Calculated properties

Formula  Space group  Theory  Result
NaGeAs  P63mc  GGA-PBEsol  Hill shear modulus 23.51 GPa; Young's modulus E in the Hill approximation 58.18 GPa; elastic stiffness constant C11 91.19 GPa; elastic stiffness constant C12 20.76 GPa; elastic stiffness constant C13 17.80 GPa
CoNi3  R-3m  MACE-MPA-0 (machine-learned potential)  Hill shear modulus 101.5 GPa; Young's modulus E in the Hill approximation 263.0 GPa; elastic stiffness constant C11 374.1 GPa; elastic stiffness constant C12 147.3 GPa; elastic stiffness constant C13 121.2 GPa; elastic stiffness constant C33 397.6 GPa
SrSn2SbAs  C2/m  PET-OMAD-S (machine-learned potential)  Hill shear modulus 27.71 GPa; Young's modulus E in the Hill approximation 67.34 GPa; ω_max(Γ) of the simulation cell 168.1 cm-1; formation energy referenced to the R-3m phases of SrSn2Sb2 and SrSn2As2 14.68 meV atom⁻¹; Poisson's ratio (Voigt–Reuss–Hill average) 0.215; polycrystalline longitudinal sound velocity 3.596 km/s
RbK2Cu3AsP  R3m  MACE-MPA-0 (machine-learned potential)  Hill shear modulus 10.39 GPa; Young's modulus E in the Hill approximation 26.78 GPa; ω_max(Γ) of the simulation cell 339.3 cm-1; formation energy referenced to the R-3m phases of RbK2Cu3As2 and RbK2Cu3P2 6.773 meV atom⁻¹; Poisson's ratio (Voigt–Reuss–Hill average) 0.289; polycrystalline longitudinal sound velocity 3.053 km/s
ordered Mg0.5Zn0.5NaF3  Fm-3m  PET-MAD-S 1.6 (machine-learned potential)  Hill shear modulus 39.09 GPa; Young's modulus E in the Hill approximation 101.4 GPa; elastic stiffness constant C11 159.9 GPa; elastic stiffness constant C12 45.10 GPa; elastic stiffness constant C44 30.08 GPa; Poisson's ratio (Voigt–Reuss–Hill average) 0.297
ZnTl2Se4  I-42m  GGA-PBEsol  Hill shear modulus 15.53 GPa; Young's modulus E in the Hill approximation 39.83 GPa; elastic stiffness constant C11 41.93 GPa; elastic stiffness constant C12 23.52 GPa; elastic stiffness constant C13 24.93 GPa; elastic stiffness constant C33 43.69 GPa
NaAlS2  P-3m1  GGA-PBEsol  Hill shear modulus 39.17 GPa; Young's modulus E in the Hill approximation 97.26 GPa; elastic stiffness constant C11 139.9 GPa; elastic stiffness constant C12 43.42 GPa; elastic stiffness constant C13 21.87 GPa
ZnHfO3  R-3  GGA-PBEsol  Hill shear modulus 39.82 GPa; Young's modulus E in the Hill approximation 110.8 GPa; elastic stiffness constant C11 298.6 GPa; elastic stiffness constant C12 167.6 GPa; elastic stiffness constant C13 101.2 GPa
Na2CdPbO4  I-42m  GGA-PBEsol  Hill shear modulus 11.76 GPa; Young's modulus E in the Hill approximation 33.19 GPa; elastic stiffness constant C11 68.78 GPa; elastic stiffness constant C12 67.07 GPa; elastic stiffness constant C13 52.28 GPa
Zr3C2N  I4/mmm  SevenNet-l3i5 (machine-learned potential)  Hill shear modulus 140.8 GPa; Young's modulus E in the Hill approximation 352.2 GPa; elastic stiffness constant C11 416.1 GPa; elastic stiffness constant C12 172.8 GPa; elastic stiffness constant C13 121.4 GPa; elastic stiffness constant C33 457.4 GPa
Cu2CdSiSe2Te2  Fmm2  PET-MAD-S 1.6+D3(BJ) (machine-learned potential)  Hill shear modulus 21.93 GPa; Young's modulus E in the Hill approximation 58.53 GPa; Poisson's ratio (Voigt–Reuss–Hill average) 0.334; polycrystalline longitudinal sound velocity 3.923 km/s; isotropic aggregate V_S 1.957 km/s; elastic Debye temperature θ_D 224.6 K
Sc3Cu2Al  P4/mmm  PET-OMat-S (machine-learned potential)  Hill shear modulus 40.13 GPa; Young's modulus E in the Hill approximation 103.6 GPa; elastic stiffness constant C11 114.7 GPa; elastic stiffness constant C12 62.86 GPa; elastic stiffness constant C13 70.86 GPa; elastic stiffness constant C33 104.7 GPa
NbPt  P4/mmm  MACE-MPA-0 (machine-learned potential)  Hill shear modulus 108.8 GPa; Young's modulus E in the Hill approximation 284.0 GPa; elastic stiffness constant C11 411.9 GPa; elastic stiffness constant C12 142.5 GPa; elastic stiffness constant C13 165.6 GPa; elastic stiffness constant C33 416.9 GPa
MgPt2In  Pmm2  PET-OMat-S (machine-learned potential)  Hill shear modulus 28.67 GPa; Young's modulus E in the Hill approximation 80.25 GPa; Poisson's ratio (Voigt–Reuss–Hill average) 0.399; polycrystalline longitudinal sound velocity 3.656 km/s; isotropic aggregate V_S 1.497 km/s; elastic Debye temperature θ_D 195.5 K
AuInSe2  R-3m  PET-OMat-S (machine-learned potential)  Hill shear modulus 9.58 GPa; Young's modulus E in the Hill approximation 26.79 GPa; elastic stiffness constant C11 49.95 GPa; elastic stiffness constant C12 24.34 GPa; elastic stiffness constant C13 36.41 GPa; elastic stiffness constant C33 166.4 GPa
Cd3Zn3Se5Te  P3m1  Stillinger-Weber (force field)  Hill shear modulus 29.14 GPa; Young's modulus E in the Hill approximation 75.30 GPa; elastic stiffness constant C11 109.4 GPa; elastic stiffness constant C12 44.03 GPa; elastic stiffness constant C13 35.48 GPa; elastic stiffness constant C33 96.65 GPa
ZrWB4  Immm  PET-OMat-S (machine-learned potential)  Hill shear modulus 179.4 GPa; Young's modulus E in the Hill approximation 436.0 GPa; Poisson's ratio (Voigt–Reuss–Hill average) 0.216; polycrystalline longitudinal sound velocity 7.292 km/s; isotropic aggregate V_S 4.391 km/s; elastic Debye temperature θ_D 683.3 K
Sr4SnAs  Cmcm  PET-OMAD-S (machine-learned potential)  Hill shear modulus 19.61 GPa; Young's modulus E in the Hill approximation 47.46 GPa; Poisson's ratio (Voigt–Reuss–Hill average) 0.210; polycrystalline longitudinal sound velocity 3.494 km/s; isotropic aggregate V_S 2.117 km/s; elastic Debye temperature θ_D 214.2 K
Pd7In  Fm-3m  PET-MAD-S 1.6 (machine-learned potential)  Hill shear modulus 42.26 GPa; Young's modulus E in the Hill approximation 116.3 GPa; elastic stiffness constant C11 187.3 GPa; elastic stiffness constant C12 140.6 GPa; elastic stiffness constant C44 62.83 GPa; Poisson's ratio (Voigt–Reuss–Hill average) 0.376
CaNb2O6  C2/m  MACE-MPA-0 (machine-learned potential)  Hill shear modulus 45.80 GPa; Young's modulus E in the Hill approximation 117.6 GPa; Poisson's ratio (Voigt–Reuss–Hill average) 0.283; polycrystalline longitudinal sound velocity 6.058 km/s; isotropic aggregate V_S 3.331 km/s; elastic Debye temperature θ_D 454.5 K
SnPb5Si4Ge2  Cm  MACE-MPA-0 (machine-learned potential)  Hill shear modulus 13.43 GPa; Young's modulus E in the Hill approximation 36.42 GPa; ω_max(Γ) of the simulation cell 290.3 cm-1; formation energy referenced to the Imm2 phases of Sn3Si2Ge and Pb3Si2Ge 10.35 meV atom⁻¹; Poisson's ratio (Voigt–Reuss–Hill average) 0.355; polycrystalline longitudinal sound velocity 3.040 km/s
ordered Ba0.2Ca0.8O  C2/m  GGA-PBEsol  Hill shear modulus 60.29 GPa; Young's modulus E in the Hill approximation 150.1 GPa; ω_max(Γ) of the simulation cell 470.2 cm-1; Poisson's ratio (Voigt–Reuss–Hill average) 0.245; polycrystalline longitudinal sound velocity 6.532 km/s; isotropic aggregate V_S 3.796 km/s
In4N2PSb  Cm  SevenNet-l3i5 (machine-learned potential)  Hill shear modulus 18.05 GPa; Young's modulus E in the Hill approximation 49.51 GPa; Poisson's ratio (Voigt–Reuss–Hill average) 0.371; Vickers hardness H_V from an empirical formula 2.725 GPa; polycrystalline longitudinal sound velocity 3.873 km/s; isotropic aggregate V_S 1.751 km/s
BaRh3Sn2  P6/mmm  SevenNet-0 (machine-learned potential)  Hill shear modulus 37.12 GPa; Young's modulus E in the Hill approximation 98.33 GPa; elastic stiffness constant C11 117.9 GPa; elastic stiffness constant C12 56.56 GPa; elastic stiffness constant C13 86.90 GPa; elastic stiffness constant C33 200.0 GPa
ordered Cd0.75Zn0.25S0.5Te0.5  P3m1  PET-MAD-S 1.6 (machine-learned potential)  Hill shear modulus 16.77 GPa; Young's modulus E in the Hill approximation 45.20 GPa; elastic stiffness constant C11 73.55 GPa; elastic stiffness constant C12 37.39 GPa; elastic stiffness constant C13 33.80 GPa; elastic stiffness constant C33 87.82 GPa
PbSc2GeO6  R3  MACE-MPA-0 (machine-learned potential)  Hill shear modulus 54.40 GPa; Young's modulus E in the Hill approximation 144.2 GPa; elastic stiffness constant C11 233.0 GPa; elastic stiffness constant C12 115.2 GPa; elastic stiffness constant C13 86.26 GPa; elastic stiffness constant C33 203.2 GPa
ordered Mg0.25Cd0.25Zn0.5S0.75Se0.25  Cm  PET-OMAD-S (machine-learned potential)  Hill shear modulus 22.84 GPa; Young's modulus E in the Hill approximation 61.14 GPa; ω_max(Γ) of the simulation cell 344.8 cm-1; formation energy referenced to the Cmm2 phases of Cd2Zn2S3Se and Mg2Zn2S3Se -0.195 meV atom⁻¹; Poisson's ratio (Voigt–Reuss–Hill average) 0.338; polycrystalline longitudinal sound velocity 4.744 km/s
CsInTe  P3m1  SevenNet-0 (machine-learned potential)  Hill shear modulus 3.80 GPa; Young's modulus E in the Hill approximation 9.94 GPa; elastic stiffness constant C11 11.99 GPa; elastic stiffness constant C12 5.18 GPa; elastic stiffness constant C13 6.72 GPa; elastic stiffness constant C33 18.68 GPa
YNbAl4  F-43m  GGA-PBEsol  Hill shear modulus 80.55 GPa; Young's modulus E in the Hill approximation 194.9 GPa; elastic stiffness constant C11 226.0 GPa; elastic stiffness constant C12 54.85 GPa; elastic stiffness constant C44 77.38 GPa; Poisson's ratio (Voigt–Reuss–Hill average) 0.210
Y2Pt2Ni  Immm  GGA-PBEsol  Hill shear modulus 31.77 GPa; Young's modulus E in the Hill approximation 88.31 GPa; intraband plasma frequency ω_p (isotropic average) 3.598 eV; product of resistivity and electron mean free path, averaged over directions 12.27 10⁻¹⁶ Ω m²; Poisson's ratio (Voigt–Reuss–Hill average) 0.390; polycrystalline longitudinal sound velocity 4.034 km/s
CaAl2Si2  P63/mmc  PET-OMAD-S (machine-learned potential)  Hill shear modulus 30.91 GPa; Young's modulus E in the Hill approximation 79.12 GPa; elastic stiffness constant C11 116.8 GPa; elastic stiffness constant C12 41.73 GPa; elastic stiffness constant C13 36.84 GPa; elastic stiffness constant C33 82.77 GPa
SnPtS2Se2  Imm2  PET-OMat-S (machine-learned potential)  Hill shear modulus 23.29 GPa; Young's modulus E in the Hill approximation 57.77 GPa; Poisson's ratio (Voigt–Reuss–Hill average) 0.240; polycrystalline longitudinal sound velocity 3.366 km/s; isotropic aggregate V_S 1.968 km/s; elastic Debye temperature θ_D 223.2 K